Computed values

beta-silicon nitride [P6₃/m, No. 176], Rh-for-Si substitution, charge -1, spin 1, about C1 symmetry, nucleus: N with 2 Si at 1.67 to 1.68 Å and 1 Rh at 1.91 Å, 1.91 Å from the atom with the most spin
functional: PBEsol on HSE06 geometries
a_iso(¹⁴N): 6.07 MHz
nitrogen-14 anisotropic hyperfine parameter (A∥ − a)/2: -2.58 MHz
e²Qq/h (¹⁴N): -1.47 MHz
integrated spin magnetization in the atom's Voronoi volume: 0.211 electrons

wurtzite aluminum nitride [P6₃mc, No. 186], Ge-for-Al substitution next to a C-for-N substitution, charge +1, spin 1/2, about Cs symmetry, nucleus: N with 4 Al at 1.86 to 1.91 Å, 3.15 Å from the atom with the most spin, mean of 2 alike
functional: DD-PBE0 on HSE06 geometries
a_iso(¹⁴N): 2.02 MHz
nitrogen-14 anisotropic hyperfine parameter (A∥ − a)/2: 1.57 MHz
integrated spin magnetization in the atom's Voronoi volume: 0.026 electrons

wurtzite gallium nitride, Zn-for-Ga substitution next to a Fe-for-Ga substitution, charge -1, spin 5/2, about Cs symmetry, nucleus: N with 2 Ga at 1.91 Å, 1 Fe at 1.92 Å and 1 Zn at 2.03 Å, 1.92 Å from the atom with the most spin
functional: DD-PBE0 on HSE06 geometries
a_iso(¹⁴N): 5.18 MHz
nitrogen-14 anisotropic hyperfine parameter (A∥ − a)/2: 0.90 MHz
integrated spin magnetization in the atom's Voronoi volume: 0.216 electrons

sinoite (disilicon dinitride oxide), Ni-for-Si substitution, charge -1, spin 3/2, about C1 symmetry, nucleus: N with 2 Si at 1.68 Å and 1 Ni at 1.88 Å, 1.88 Å from the atom with the most spin, mean of 2 alike
functional: HSE
a_iso(¹⁴N): 12.9 MHz
nitrogen-14 anisotropic hyperfine parameter (A∥ − a)/2: 2.06 MHz
e²Qq/h (¹⁴N): -1.69 MHz
asymmetry parameter of the electric-field-gradient (EFG) tensor: 0.08
integrated spin magnetization in the atom's Voronoi volume: 0.195 electrons
PAW-sphere s spin population of the atom: 0.015 electrons

cubic boron nitride [F-43m, No. 216], B-on-N antisite defect, charge -1, spin 1/2, about C3v symmetry, nucleus: N with 4 B at 1.54 to 1.59 Å, 2.51 Å from the atom with the most spin, mean of 3 alike
functional: r2SCAN on HSE06 geometries
remark: in a test radical the isotropic part was over 25% off the all-electron value
a_iso(¹⁴N): 10.8 MHz
nitrogen-14 anisotropic hyperfine parameter (A∥ − a)/2: 2.27 MHz